First-principles data

We ran HSE06 on r2SCAN geometries on an O atom (bonded to 2 Ga and 1 Zn; 2.79 Å from the defect) at interstitial H (charge -1; as H on metal; nearest metals Ga at 1.6 Å, Ga at 2.3 Å, In at 2.5 Å, Ga at 3.0 Å and Ga at 3.2 Å) in a-InGaZnO4 (cooling rate 270 K/ps) (remark: such values missed their lab check; a learned potential made the glass; usually not the lowest form at this charge) and found that its quadrupole coupling C_Q of ¹⁷O is 5.72 MHz.

When HCl adsorbed on bare β-Si3N4(0001) (coverage 0.67 per nm², reacted: split into Cl (on Si) and H (on N), 1 Cl-H bond opened) is calculated with ωB97M-V//r2SCAN+rVV10 (remark: not checked against measurements; the surface is metastable, as it has a lower form; other products may be lower), the reactive adsorption energy from the gas (negative if exothermic) is -3.65 eV.